Within PBEsol, ZrZnBi in #139 is found to have a single-crystal elastic constant C33 of 146.5 GPa, a single-crystal elastic constant C44 of 38.57 GPa, a Poisson's ratio (Voigt–Reuss–Hill average) of 0.276, a longitudinal sound velocity vl (polycrystalline) of 3.703 km/s, a transverse acoustic velocity vT in polycrystalline form of 2.059 km/s and a Debye temperature from elastic constants of 243.7 K.

LiGaCl4 in I-4 was studied in HSE06 (remark: doubtful: two programs disagree under PBEsol), where its lattice parameter a equals 5.935 angstrom.

Within MACE-MPA-0 (machine-learned potential), SrW2Si2C in #123 is found to have a modulus of rigidity (Hill average) of 75.66 GPa, an isotropic Young's modulus in the Voigt–Reuss–Hill (VRH) scheme of 193.8 GPa, a single-crystal elastic constant C11 of 317.8 GPa, a single-crystal elastic constant C12 of 127.3 GPa, a single-crystal elastic constant C13 of 76.04 GPa and a single-crystal elastic constant C33 of 192.6 GPa.

CuPt-ordered In0.5Al0.5P in #160 (at 1 GPa) was studied in PBEsol on HSE06 bands+SOC (remark: doubtful), where its 300 K hole mobility along the crystallographic c axis equals 63.51 cm2/V·s.

Within r²SCAN-L, NiAu5 in #65 is found to have a cell volume per atom of 16.9 Å^3/atom.

Within HSE06, LaZrPd2 in #123 is found to have an electronic density of states near the Fermi level (within about 0.2 eV) of 0.681 states/eV per atom.

Within r²SCAN, SnSi2 in #119 (-1% biaxial strain in the (001) plane) is found to have a perpendicular strain ε⊥ along the (001) normal of 0.793 %.

Within MN15-L, ordered In0.5Ga0.5Se in #15 is found to have a theoretical min. direct gap of 0.186 eV.

ordered NaSn0.5Ge0.5Cl3 in #146 (-1% uniaxial strain along [1-100]) was studied in r²SCAN, where its strain energy Es equals 0.083 meV atom⁻¹ and its uniaxial stress (+ tensile, − compressive) equals -0.088 GPa.

LuAg2In in #225 (on the lattice of ScAg2In) was studied in PBEsol, where its theoretical bandgap energy equals 0.00 eV.

Within PBEsol, vacancy-ordered double perovskite caesium hexachlorogermanate in #225 is found to have a bulk modulus of 12 GPa.

Within TPSS, AuB in #139 (on the lattice of PtB) is found to have a theoretical bandgap energy of 0.00 eV.